Simulation summary

formula	theory	remark	result
35.1Ta2O5–14.2Bi2O3–26.9HfO2–23.9TiO2 glass (mol%)	r2SCAN+rVV10	a learned potential made the glass; this method failed its lab check; its conductivities tend to be low	kAF (T = 300 K) 0.685 W/m-K; 300 K thermal diffusivity 0.299 mm²/s
Ge22Si14Se52Te12 glass	r2SCAN+rVV10	a learned potential made the glass; its conductivities tend to be high	Cahill-Pohl minimum thermal conductivity at 300 K 0.27 W/m-K; high-temperature limit of the Cahill-Pohl minimum thermal conductivity 0.27 W/m-K; longitudinal acoustic velocity 2.30 km/s; S-wave velocity 1.24 km/s
56.2SiO2–22.9GeO2–16.7TiO2–4.2B2O3 glass (mol%)	r2SCAN+rVV10	a learned potential made the glass; the cells have voids	longitudinal acoustic velocity 4.91 km/s; S-wave velocity 2.87 km/s
Si0.59Al0.25La0.16O1.154N0.427 glass	r2SCAN+rVV10	a learned potential made the glass; this method failed its lab check; its conductivities tend to be low	Allen–Feldman thermal conductivity κAF at T = 600 K 1.07 W/m-K
43.1Ta2O5–29.3Bi2O3–27.6TiO2 glass (mol%)	r2SCAN+rVV10	a learned potential made the glass	ε∞ 4.90; static dielectric constant κ 30.4
56GeO2–44TiO2 glass (mol%)	r2SCAN+rVV10	a learned potential made the glass; this method failed its lab check; its conductivities tend to be low	Allen–Feldman thermal conductivity κAF at T = 100 K 0.425 W/m-K; Allen–Feldman thermal conductivity κAF at T = 150 K 0.567 W/m-K; Allen–Feldman thermal conductivity κAF at T = 200 K 0.662 W/m-K; Allen–Feldman thermal conductivity κAF at T = 250 K 0.731 W/m-K; Allen–Feldman thermal conductivity κAF at T = 400 K 0.851 W/m-K; Allen–Feldman thermal conductivity κAF at T = 500 K 0.891 W/m-K
amorphous Si87Al13 oxynitride with 61% N	r2SCAN	a learned potential made the glass	dielectric constant κ (static) 7.338
As26Si23Te51 glass	r2SCAN+rVV10	a learned potential made the glass; this method failed its lab check; its conductivities tend to be low	Allen–Feldman thermal conductivity κAF at T = 100 K 0.109 W/m-K; Allen–Feldman thermal conductivity κAF at T = 150 K 0.114 W/m-K; Allen–Feldman thermal conductivity κAF at T = 200 K 0.117 W/m-K; Allen–Feldman thermal conductivity κAF at T = 250 K 0.118 W/m-K; Allen–Feldman thermal conductivity κAF at T = 400 K 0.120 W/m-K; Allen–Feldman thermal conductivity κAF at T = 500 K 0.120 W/m-K